Task: estimate the DFT-PBEsol result for CdHgZn2S4 (P-42m) (+5.4% shear strain between [110] and [001]) (remark: without LO-TO splitting).
Answer: top optical phonon 304 cm⁻¹

Q: What does MACE-MPA-0 (machine-learned potential) give for Au3ScY2O6 (C2/m, No. 12) (remark: without LO-TO splitting)?
A: The top optical phonon is 604 cm⁻¹.

Q: What does DFT-PBEsol give for AgAuPd (I4mm, No. 107) (remark: without LO-TO splitting)?
A: The top optical phonon is 184 cm⁻¹.

Task: estimate the DFT-PBEsol result for TiCrSi2C4 (P3m1, No. 156) (remark: without LO-TO splitting).
Answer: top optical phonon 820 cm⁻¹

Task: estimate the HISS result for anti-CdI2-type dititanium oxide (-2% uniaxial strain along [1-100]) (remark: without LO-TO splitting).
Answer: top optical phonon 520 cm⁻¹

Q: What does PET-MAD-S 1.6 (machine-learned potential) give for Al2Ga3AsSb4 (R3m, No. 160) (-2.4% uniaxial strain along [0001]) (remark: without LO-TO splitting)?
A: The top optical phonon is 336 cm⁻¹.

Task: estimate the MACE-MPA-0 (machine-learned potential) result for GaAl2InBAs5 (Cm, No. 8) (+3% biaxial strain in the (001) plane) (remark: without LO-TO splitting).
Answer: top optical phonon 427 cm⁻¹

Q: What does EAM (force field) give for CuPt5 (P-62m, No. 189) (remark: without LO-TO splitting)?
A: The top optical phonon is 182 cm⁻¹.

Task: estimate the DFT-PBEsol result for Zn4Al (Cmmm) (remark: without LO-TO splitting).
Answer: top optical phonon 302 cm⁻¹

Q: What does DFT-r2SCAN give for VGa3O7 (R3m, No. 160) (remark: without LO-TO splitting)?
A: The top optical phonon is 1014 cm⁻¹.

Task: estimate the DFT-r2SCAN result for SnHg2Te2Se2 (P2, No. 3) (at 6 GPa) (remark: without LO-TO splitting).
Answer: top optical phonon 226 cm⁻¹

Q: What does DFT-r2SCAN give for GaNaAs (C2/m, No. 12) (-2% biaxial strain in the (001) plane) (remark: without LO-TO splitting)?
A: The top optical phonon is 275 cm⁻¹.